First-principles data

Compound, Symmetry, System, Method, Remark, Result
MgNiAu₆, "P4/mmm, No. 123", "point defect Ca_Mg, 1 in 4", DFT (r2SCAN), -, density of states within about 0.4 eV of the Fermi level 0.473 states/eV per atom
YCu2Ga2, I4/mmm, "Sr substituting for Y, 1 in 5", hybrid DFT (HSE06), "doubtful: the average over energy may be far from the value at the Fermi level itself, and can even change the other way", density of states within about 0.4 eV of the Fermi level 0.398 states/eV per atom
Zr₂Mo₂C₃, "P1̄, No. 2", "point defect Cl_C (next to 3 Mo and 3 Zr), 1 in 15", DFT-PBEsol, -, density of states within about 0.4 eV of the Fermi level 0.437 states/eV per atom
La4InTe3, I4/mmm, "neutral In interstitial, 32-atom cell", r2SCAN+D3(BJ), -, density of states within about 0.4 eV of the Fermi level 0.485 states/eV per atom
BaSrZn₄AlSn₃, "I2₁2₁2₁, No. 24", -, hybrid DFT (HSE06), doubtful, density of states within about 0.4 eV of the Fermi level 0.187 states/eV per atom
Pt₂SSe₂Te, "Pm, No. 6", -, rev-vdW-DF2, -, density of states within about 0.4 eV of the Fermi level 0.261 states/eV per atom
BaRh₂P₂, "I4/mmm, No. 139", -, optB86b-vdW, -, density of states within about 0.4 eV of the Fermi level 0.680 states/eV per atom
Sc₄Hf₃TaN₈, "R3̄m, No. 166", "point defect S_N (next to 3 Hf and 3 Sc), 1 in 16", DFT (r2SCAN), -, density of states within about 0.4 eV of the Fermi level 0.261 states/eV per atom
Mg₃Ag₇Ga₂, "I4/mmm, No. 139", -, BLYP, -, density of states within about 0.4 eV of the Fermi level 0.264 states/eV per atom
NbTi3O8, Cm, -, WC, -, density of states within about 0.4 eV of the Fermi level 0.545 states/eV per atom
BaPtSi₃, "I4mm, No. 107", "neutral point defect V_Pt, 25-atom cell", DFT (r2SCAN), -, density of states within about 0.4 eV of the Fermi level 0.309 states/eV per atom
FeRh4AuGa2, P4/mmm, "neutral Au vacancy, 32-atom cell", DFT-PBEsol, -, density of states within about 0.4 eV of the Fermi level 0.813 states/eV per atom; spin polarisation near the Fermi level 5.86 %; net spin moment of the cell 16.3 μB; largest spin moment on one atom 3.105 μB